Computed values

crystal & system & method & remark & binding energy per atom against free atoms (positive if bound) [eV] \\
\hline
Sb ad-cluster of 2 atoms on a freestanding MoS₂ sheet one layer thick, lacking one in 16 of its top S atoms & lowest-energy structure found, unreacted with the surface & rev-vdW-DF2 & the same calculation in r2SCAN+rVV10 missed its lab check; the flat form isn't level & 2.48 \\